Crystal  Symmetry  Case  Theory  Remark  Result
Si(100)-(2×1), with one H on each dimer atom  -  reaction Mo(NMe2)4 → Mo(NMe2)3* + NMe2* (opening one of the surface's Si-Si bonds; Mo(NMe2)4 = tetrakis(dimethylamido)molybdenum), 1.18 nm² cell  rev-vdW-DF2//r2SCAN+rVV10  not checked against measurements  energy of the adsorbed products relative to the separated reactants -0.44 eV
elementary step Ta(NH3)Cl4* → Ta(HCl)(NH2)Cl3* on the N termination of ε-TaN(10-11)  -  -  harmonic transition-state theory on RPBE//rev-vdW-DF2  only an estimate, as no saddle converged; further bonds break past the saddle  decadic logarithm of the forward rate coefficient in s⁻¹ at 200 °C -2.9; decadic logarithm of the forward rate coefficient in s⁻¹ at 300 °C 0.1; decadic logarithm of the forward rate coefficient in s⁻¹ at 400 °C 2.2; common logarithm of the rate constant of the back reaction in s⁻¹ at 300 °C 6.7
Ti(HBr)(NH) on N/Ti-terminated TiN(100)  -  -  r2SCAN+rVV10//rev-vdW-DF2  the same calculation in rev-vdW-DF2 missed its lab check  formation energy (reference phases: Ti(s), HBr(g), NH3(g), H2(g)) -0.04 eV
(Y, F)-codoped Pbcn Hf0.5Zr0.5O2 with 6.25% of the cations replaced by Y and 3.12% of the anions by F  -  zero external stress, random alloy modelled by one Hf15Zr15Y2O62F2 SQS  HSE06 on r2SCAN+rVV10 geometries  not checked against measurements  energy above the polar orthorhombic phase (Pca2_1) 35.7 meV per formula unit
the reaction CHCHC* → CHC* + CH* on Rh(211)  -  -  RPBE//rev-vdW-DF2  not checked against measurements  surface reaction energy ΔE, each adsorbate in its own cell -0.22 eV
α-cristobalite SiO2(101) with 4.9 single Si-OH groups per nm²  -  reaction O-H* + SiMe(OMe)3 → O-SiMe(OMe)2* + MeOH (first ligand exchange), in-plane supercell area 1.63 nm²  r2SCAN+rVV10  -  zero-point energy correction to the activation energy from the adsorbed state -0.12 eV; ZPE contribution to the saddle-point energy relative to the separated reactants -0.12 eV; ΔE_ZPE of adsorption, prior to reaction 0.00 eV; difference in zero-point energy between the separated products and the separated reactants (products minus reactants) -0.03 eV
isolated neutral Rh–Ba atom pair  -  energies in the center-of-mass system, collision at zero impact parameter, lowest state found  scalar-relativistic MP2  not checked against measurements; less sure, as one determinant describes the pair poorly  apsis of the collision at 1000 eV 0.721 Å
CsGa7  No. 166  r²SCAN geometry  LAK + Boltzmann transport with a constant mean free path  the same calculation in r2SCAN missed its lab check; a component's sign depends on the scattering that is assumed; so anisotropic that a polycrystal's value can lie far from the mean  normal Hall coefficient at 295 K (low field along a, negative for n-type conduction) -87.4 ×10⁻¹⁰ m³/C; 295 K low-field ordinary Hall coefficient (B along c, electrons negative, holes positive) -17.9 ×10⁻¹⁰ m³/C; direction-averaged ordinary low-field Hall coefficient RH at 295 K (negative for electrons) -64.2 ×10⁻¹⁰ m³/C